DFT results

At the r2SCAN+rVV10 level, IrLa2As (space group No. 141) shows an atomic volume of 27 Å^3/atom.